{"compound": "Tl2GeAs2S6", "space_group": "P-3, No. 147", "method": "HSE06 with spin-orbit coupling", "minimum direct gap minus fundamental gap from HSE06 with spin-orbit coupling [eV]": 0.14, "SOC-induced band gap narrowing (HSE06) [eV]": 0.02}
{"compound": "BaGe2", "space_group": "Pnma", "method": "HSE06 with spin-orbit coupling", "minimum direct gap minus fundamental gap from HSE06 with spin-orbit coupling [eV]": 0.11, "SOC-induced band gap narrowing (HSE06) [eV]": 0.00}
{"compound": "Cu3TaTe2Se2", "space_group": "Cmm2", "method": "HSE06 with spin-orbit coupling", "minimum direct gap minus fundamental gap from HSE06 with spin-orbit coupling [eV]": 0.62, "SOC-induced band gap narrowing (HSE06) [eV]": 0.10}
{"compound": "magnesium mercury zinc telluride (MgHgZn2Te4)", "space_group": "I-42m, No. 121", "method": "HSE06 with spin-orbit coupling", "minimum direct gap minus fundamental gap from HSE06 with spin-orbit coupling [eV]": 0.00, "SOC-induced band gap narrowing (HSE06) [eV]": 0.30}
{"compound": "cesium potassium silver arsenide (CsK2Ag3As2)", "space_group": "R-3m, No. 166", "method": "HSE06 with spin-orbit coupling", "minimum direct gap minus fundamental gap from HSE06 with spin-orbit coupling [eV]": 0.00, "SOC-induced band gap narrowing (HSE06) [eV]": 0.08}
{"compound": "Ba2Ca2Sb2O", "space_group": "I4/mmm", "method": "HSE06 with spin-orbit coupling", "minimum direct gap minus fundamental gap from HSE06 with spin-orbit coupling [eV]": 0.00, "SOC-induced band gap narrowing (HSE06) [eV]": 0.23}
{"compound": "TlSe-type In0.5Ga0.5Se", "method": "HSE06 with spin-orbit coupling", "minimum direct gap minus fundamental gap from HSE06 with spin-orbit coupling [eV]": 0.06, "SOC-induced band gap narrowing (HSE06) [eV]": 0.02}
{"compound": "CaCdZn2Te4", "space_group": "I-42m", "method": "HSE06 with spin-orbit coupling", "minimum direct gap minus fundamental gap from HSE06 with spin-orbit coupling [eV]": 0.00, "SOC-induced band gap narrowing (HSE06) [eV]": 0.28}
{"compound": "barium silver arsenide (BaAgAs)", "space_group": "P6_3/mmc, No. 194", "method": "HSE06 with spin-orbit coupling", "minimum direct gap minus fundamental gap from HSE06 with spin-orbit coupling [eV]": 0.00, "SOC-induced band gap narrowing (HSE06) [eV]": 0.07}
{"compound": "Cs3Ag3As2", "space_group": "R-3m", "method": "HSE06 with spin-orbit coupling", "minimum direct gap minus fundamental gap from HSE06 with spin-orbit coupling [eV]": 0.10, "SOC-induced band gap narrowing (HSE06) [eV]": 0.01}
{"compound": "Cs-Ba-Bi compound CsBaBi", "space_group": "F-43m, No. 216", "method": "HSE06 with spin-orbit coupling", "minimum direct gap minus fundamental gap from HSE06 with spin-orbit coupling [eV]": 0.02, "SOC-induced band gap narrowing (HSE06) [eV]": 0.44}
{"compound": "silver aluminum sulfide (AgAl5S8)", "space_group": "F-43m, No. 216", "method": "HSE06 with spin-orbit coupling", "minimum direct gap minus fundamental gap from HSE06 with spin-orbit coupling [eV]": 0.01, "SOC-induced band gap narrowing (HSE06) [eV]": 0.01}
{"compound": "NaGaTe2", "space_group": "I4/mcm", "method": "HSE06 with spin-orbit coupling", "minimum direct gap minus fundamental gap from HSE06 with spin-orbit coupling [eV]": 0.29, "SOC-induced band gap narrowing (HSE06) [eV]": 0.10}
{"compound": "beryllium tin antimonide (BeSnSb2)", "space_group": "I-42d, No. 122", "method": "HSE06 with spin-orbit coupling", "minimum direct gap minus fundamental gap from HSE06 with spin-orbit coupling [eV]": 0.22, "SOC-induced band gap narrowing (HSE06) [eV]": 0.23, "Eg (HSE06, no SOC) [eV]": 0.51}